Calculated properties

[harmonic transition-state theory on r2SCAN+rVV10//rev-vdW-DF2] elementary step AlH₂F* + * → AlHF* + H* on NiAl(100) with Al termination (remark: the same calculation in rev-vdW-DF2 missed its lab check on barriers): log10 of the forward rate constant in s⁻¹ (200 °C) = 8.5, log10 of the forward rate constant in s⁻¹ (300 °C) = 9.3, log10 of the forward rate constant in s⁻¹ (400 °C) = 10.0, log10 of the backward rate constant in s⁻¹ (300 °C, per site at unit coverages) = 8.0, log10 of the reaction probability per collision from the gas (300 °C) = 0.0
[hybrid DFT (HSE06)] alpha-Al2O3 [R-3c], Zn on Al's site, net spin 2 μB at charge +1 and 1 μB at charge 0 (remark: such values missed their lab check): relaxation energy (charge +1, from the geometry of charge 0) = 0.71 eV, Huang Rhys factor (charge +1, from the geometry of charge 0) = 9.6, effective phonon energy (charge +1, along the +1/0 configuration coordinate) = 54 meV, relaxation energy (charge 0, from the geometry of charge +1) = 0.79 eV, Huang Rhys factor (charge 0, from the geometry of charge +1) = 10, effective phonon energy (charge 0, along the +1/0 configuration coordinate) = 60 meV
[RPBE on rescaled r2SCAN geometries] CoSi2 [Fm-3m], Ar trapped at a vacancy of Co (remark: not checked against measurements): log10 of the vacancies per host atom needed to trap half of the Ar (100 °C) = -19.7, log10 of the vacancies per host atom needed to trap half of the Ar (400 °C) = -10.7, log10 of the vacancies per host atom needed to trap half of the Ar (800 °C) = -6.6
[binary-encounter-Bethe (BEB) theory on G0W0 levels//ωB97X-D3(BJ)] gaseous InH(OH), name: hydrido(hydroxo)indium (remark: not checked against measurements): electron energy at the peak of the ionization cross section = 80 eV
[DFT (r2SCAN)] rhodium aluminide [Pm3̄m], isolated [110] nanowire with a diameter of 1.2 nm, made, wire stoichiometry Al₁₈Rh₁₈, 36 atoms in the 1D unit cell, temperature 300 K, axial current flow (remark: not checked against measurements; magnetic here, unlike the bulk, perhaps spuriously; another spin state competes): share of the ballistic conductance in the majority spin channel = 51 %
[DFT (PBEsol)] rhombohedral perovskite lanthanum aluminum oxide, Inᵢ defect, minimum-energy geometry along the jump path (remark: rough, as the host's stress is far from linear; depends on the cell's size; a rival form or path lies close; not checked against measurements): lowest principal value of the elastic dipole (positive if it expands the crystal) (charge +1, Fermi level at the valence band top) = 31.3 eV, middle principal value of the elastic dipole (positive if it expands the crystal) (charge +1, Fermi level at the valence band top) = 34.6 eV, highest principal value of the elastic dipole (positive if it expands the crystal) (charge +1, Fermi level at the valence band top) = 48.6 eV
[r2SCAN on HSE06 geometries] 3C-silicon carbide, Mg_{Si} defect, 3C polytype, charge 0, spin 1, about C3v symmetry, nucleus: C with 3 Si at 1.84 to 1.86 Å and 1 Mg at 2.14 Å, with the most spin, mean of 3 alike: net spin on the atom (in its Voronoi cell) = 0.399 electrons
[RPBE//rev-vdW-DF2] H loss from adsorbed HCOOH to give COOH* and H* on Ru(0001) after preadsorption of 1.3 C5H5 per nm², cell cross-section 1.59 nm^2 (remark: not checked against measurements): reaction energy (each species adsorbed separately) = -0.56 eV
[hybrid DFT (HSE06)] wurtzite gallium(III) nitride [P6₃mc], Mn_{Ga}–Sc_{Ga}, charge -1, spin 5/2, about Cs symmetry, nucleus: Ga with 4 N at 1.91 to 1.97 Å, 3.17 Å from the atom with the most spin (remark: the isotropic part lacks core polarization): principal ⁶⁹Ga hyperfine value (smallest in size) = 6.57 MHz, principal ⁶⁹Ga hyperfine value (middle in size) = 7.34 MHz, principal ⁶⁹Ga hyperfine value (largest in size) = 8.75 MHz
[r2SCAN molecular dynamics] initially clean Al(110) surface with Br at a coverage of 4.4 × 10¹⁴ cm⁻², recoil ejection of AlBr from the surface, center-of-mass impulse on AlBr along the outward normal, with its Al atom 2.31 Å below the highest atom and 7 Al-Al bonds to the substrate, cell area 0.90 nm², T = 0 K (remark: not checked against measurements): outward kinetic energy left to the AlBr once it has escaped (estimated after a recoil of 3.15 eV) = 0.06 eV, outward kinetic energy left to the AlBr once it has escaped (estimated after a recoil of 3.323 eV) = 0.24 eV, outward kinetic energy left to the AlBr once it has escaped (estimated after a recoil of 3.834 eV) = 0.77 eV
[r2SCAN on HSE06 geometries] bixbyite indium sesquioxide, Os_{In} defect, charge +2, spin 3/2, on the In site with 6 O at a mean 2.18 Å, about S6 symmetry, nucleus: O with 4 In at 2.10 to 2.26 Å, 4.05 Å from the atom with the most spin, mean of 6 alike (remark: in a test radical the isotropic part was over 25% off the all-electron value): isotropic ¹⁷O hyperfine coupling a = -3.28 MHz, axial ¹⁷O hyperfine coupling b (A∥ = a + 2b) = -0.64 MHz
[HSE06 on r2SCAN geometries] amorphous gallium zinc oxide with an atomic Ga:Zn ratio of 1:2, O atom (bonded to 2 Ga and 1 Zn at 1.88 to 1.94 Å), pristine structure from quench run 4 (remark: such values missed their lab check; a learned potential made the glass): quadrupole coupling C_Q of ¹⁷O = 5.54 MHz
[harmonic transition-state theory on optB88-vdW//rev-vdW-DF2] the reaction SiH3N(CH3)2* → N(CH3)2* + SiH3* on Ru/Si-terminated CsCl-type RuSi(110) precovered with 12.3 O per nm², 0.97 nm² cell (remark: the same calculation in rev-vdW-DF2 missed its lab check on clean surfaces' barriers; the surface itself rearranges; counts from the reactant's rearranged layer; the top may be too high, as its layer is in a higher form than the reactant's; the search may have missed a lower arrangement of the layer; may include a further rebuilding of the surface; may be too fast, as any rise to the separated fragments isn't counted): log10 of the reaction probability per collision from the gas (300 °C, if the layer doesn't block it) = -18.3
[LAK on r2SCAN geometries] amorphous phase of In-Ga-Zn-O with 1:3:6 cation stoichiometry, O atom (bonded to 1 Ga and 3 Zn; 3.09 Å from the defect) (the lower in coupling of 2 such) at an O vacancy (charge 0; the missing O was bonded to 1 Ga and 3 Zn; nearest metals Zn at 1.4 Å, Ga at 1.6 Å, Zn at 2.4 Å, Zn at 2.6 Å and Zn at 3.3 Å) (remark: such values missed their lab check; a learned potential made the glass; includes a lasting rearrangement of the glass): quadrupole coupling C_Q of ¹⁷O = -1.86 MHz
[DD-PBE0 on HSE06 geometries] 3C-gallium(III) phosphide, Hg_{Ga} defect, charge 0, spin 1/2, about Cs symmetry, nucleus: P with 3 Ga at 2.32 to 2.35 Å and 1 Hg at 2.48 Å, 4.05 Å from the atom with the most spin, mean of 2 alike (remark: probably depends on the cell's size; sensitive to the k-mesh): net spin on the atom (in its Voronoi cell) = 0.049 electrons
[hybrid DFT (HSE06)] HfO₂ layer on the (001) surface of silicon, O atom (bonded to 2 Hf at 1.96 to 1.99 Å with an angle of 128°; 4.0 Å from the defect's centre; 2.4 Å into the amorphous HfO2 from the interface) at an O vacancy (charge 0; 3.2 Å into the amorphous HfO2 from the interface) in a stack (remark: one small model of the interface): intrinsic-atomic-orbital (IAO) charge of O (ground state) = -0.78 e
[r2SCAN molecular dynamics] pristine (111) facet of Cu₂O, recoil ejection of O from the surface, PKA: O with 3 O–Cu bonds to the surface, depth from topmost atom: 0.01 Å, E_PKA = 7.197 eV, direction: outward normal, cell: 1.24 nm², temperature: 0 K, one trajectory: greatest force pulling the O back = 5.07 eV/Å, rise of the O at the greatest force = 0.89 Å, angle of its flight from the normal (as the O comes clear) = 10 degrees, kinetic energy of its lateral motion (as the O comes clear) = 0.01 eV, kinetic energy of the slab (as the O comes clear) = 0.54 eV, largest displacement in the slab (as the O comes clear) = 0.49 Å
[r2SCAN+rVV10] one Sc atom on free-standing monolayer 1H-WS2 with a vacancy of one W and all its six S neighbours, where it lands (remark: this method missed its lab check): distance from the sheet's mid-plane = 0.78 Å
[r2SCAN+rVV10] (101) surface of α-cristobalite SiO₂ with 4.9 Q³ silanols/nm², band of the Hf-O stretch of OH bonded to Hf (mixed with the bend of OH bonded to Hf; the 2nd highest in wavenumber of 3 such; one mode per cell) at the reacting site before the step Hf-O-H* + TiCl4 → Hf-O-TiCl3* + HCl (earlier: HfCl4 binds at O-H and loses Cl as HCl, then H2O replaces the grafted group's Cl with OH, releasing HCl (three times)), supercell cross-section 1.6 nm² (remark: such values missed their lab check in r2SCAN+rVV10; less sure, as it couples to atoms that were held): harmonic wavenumber = 616 cm-1
[DFT (r2SCAN)] amorphous indium gallium oxide with an atomic In:Ga ratio of 1:2, In atom (with a share of the trapped electrons; neighbours O at 2.06, 2.28, 2.43 and 2.48 Å; nearest metal Ga at 2.70 Å; 1.53 Å from the defect) at an O vacancy (charge 0; the missing O was bonded to 1 In and 2 Ga; nearest metals Ga at 1.5 Å, In at 1.5 Å, Ga at 2.5 Å, Ga at 3.3 Å and In at 3.4 Å) (remark: such values missed their lab check, which had only other elements; a learned potential made the glass): quadrupole coupling C_Q of ¹¹⁵In = -383 MHz, field-gradient asymmetry η = 0.59
[DFT (PBEsol)] boron arsenide [F4̄3m], under (110)[11̄0] shear, all other stress components relaxed (remark: the same calculation in r2SCAN missed its lab check; another distortion may set in much earlier): ideal shear strength (first peak of the true stress) = 21.9 GPa
[PBEsol ΔSCF on HSE06 geometries] SiO₂ on polar-face GaN, Si atom (bonded to 2 O at 1.57 to 1.67 Å, 1 N at 1.80 Å and 1 Si at 2.37 Å; 1.5 Å from the defect's centre; 1.0 Å into the amorphous SiO2 from the interface at the N face (000-1) of GaN) at an O vacancy (charge 0; 1.3 Å into the amorphous SiO2 from the interface at the N face (000-1) of GaN) in a stack (remark: atoms' shifts narrowly missed their lab check; one small model of the interface; the frozen core made Si's shifts 12% too large in test molecules): core-level Si 2p binding-energy shift (relative to the same atom without the defect) = -0.76 eV, initial-state part of the Si 2p shift (relative to the same atom without the defect) = -0.35 eV, final-state (screening) part of the Si 2p shift (relative to the same atom without the defect) = -0.41 eV
[RPBE ΔSCF on r2SCAN+rVV10 geometries] pristine Ir(111), N atom (in C8H20N2Si; bonded to H, C and Si) of reacted SiH2(NHtBu)2 (split into C8H20N2Si (on Ir) and 2 × H (on Ir)), at a coverage of 0.63/nm² (remark: not checked against measurements; other products may be lower): core-level N 1s binding-energy shift (relative to N bonded to H, C and Si in gaseous SiH2(NHtBu)2, after adding the adsorbate-free surface's work function) = -0.40 eV
[r2SCAN+rVV10] one Sr atom on free-standing monolayer 1H-MoSe2 with one Mo vacancy, where it lands (remark: this method missed its lab check): distance from the sheet's mid-plane = 3.49 Å
[hybrid DFT (HSE06)] BN [F-43m], C on N's site next to a vacancy of N, charge +1, spin 1/2, about Cs symmetry, nucleus: B with 3 N at 1.57 Å and 1 C at 1.62 Å, 5.28 Å from the atom with the most spin: quadrupole coupling eQVzz/h of ¹¹B = -0.85 MHz, field-gradient asymmetry η = 0.05, net spin on the atom (in its Voronoi cell) = 0.016 electrons, net s spin on the atom (in its PAW sphere) = 0.003 electrons, net p spin on the atom (in its PAW sphere) = 0.010 electrons
[ωB97M-V on a saddle from the learned potential OrbMol-v2] formation of Co(SiH₃)₂Cl₂ from CoCl₂ and Si₂H₆ by gas-phase oxidative addition (remark: not checked against measurements; DFT didn't confirm this saddle): transition-state electronic energy relative to the separated reactants (doublet path, step 2 of 2) = 57.2 kJ/mol
[DFT (r2SCAN)] amorphous Ga-Zn oxide (Ga:Zn = 1:1), O atom (neighbours Ga at 1.86 Å (which has 4 O), Ga at 1.86 Å (3 O), Zn at 2.01 Å (4 O); 2.89 Å from the defect) at an O vacancy holding one H (charge 0; as H on metal; the missing O was bonded to 2 Ga and 1 Zn; nearest metals Ga at 1.8 Å, Ga at 1.8 Å, Ga at 3.5 Å, Zn at 3.6 Å and Zn at 3.6 Å) (remark: a learned potential made the glass; this form is never the stable one in HSE06): net s spin on the atom (in its PAW sphere) = 0.009 electrons, net p spin on the atom (in its PAW sphere) = 0.064 electrons
[harmonic transition-state theory on rev-vdW-DF2] reaction Rh(EtCp)(cod)* + H* → Rh(cod)* + EtCpH* on Rh(211), EtCpH: 1-ethylcyclopentadiene, cod: 1,5-cyclooctadiene (remark: this method missed its lab check on barriers; the saddle is only one stage's, and another may be higher; a lower path, on which other bonds change too, may exist; the barrier may be far too high, as the path may not begin at the reactant's lowest pose; DFT didn't follow the whole path): log10 of the backward rate constant in s⁻¹ (300 °C, per site at unit coverages) = -7.8
[HSE06 on r2SCAN geometries] amorphous phase of In-Ga-Zn-O with 3:1:1 cation stoichiometry, O atom (bonded to 3 In and 1 Zn; 3.45 Å from the defect) at an O vacancy (charge +2; the missing O was bonded to 3 In; nearest metals In at 2.4 Å, In at 2.5 Å, In at 3.0 Å, Zn at 3.1 Å and In at 3.2 Å) (remark: such values missed their lab check; a learned potential made the glass): quadrupole coupling C_Q of ¹⁷O = -2.13 MHz
[a mean-field microkinetic model on rev-vdW-DF2 (worse than guessing on published processes)] thermal ALD of Pt on Pt(111) from MeCpPtMe3, then NH₃, doses: 10 Pa for 2 s then 100 Pa for 10 s, with 5 s purges (remark: this model missed its lab check; the model has no sink for the precursor's carbon, so any that stays limits growth; self-limited growth, with solid C favoured): net Pt growth per cycle (400 °C) = 2.5 atoms/nm²
[DFT (PBEsol)] (Zn, La) co-substituted perovskite SrHfO₃ (1 Zn on Hf sites and 2 La on Sr sites per 8 formula units), lowest-energy configuration found, zero stress, space group P1, pseudocubic axes a ≤ b ≤ c, single-domain response at 0 K and constant strain (remark: not checked against measurements): permittivity between fields of ±1 MV/cm (along a) = 30.1, polarization induced by 1 MV/cm (along a, in the stiffer sense) = 2.57 μC/cm², energy density stored at 1 MV/cm (along a, in the stiffer sense) = 1.28 J/cm³, polarization induced by 1 MV/cm (along a, in the softer sense) = 2.58 μC/cm², energy density stored at 1 MV/cm (along a, in the softer sense) = 1.30 J/cm³
[r2SCAN+rVV10] lone Pb ad-atom directly on TaC(100), with no layer in between: distance to the nearest C atom (at the easiest hop's saddle) = 2.70 Å, height above the clean surface's outermost atom (at the easiest hop's saddle) = 2.24 Å, Bader charge (at the easiest hop's saddle) = 0.16 e, magnitude of its Hirshfeld spin moment (at the easiest hop's saddle) = 0.00 μB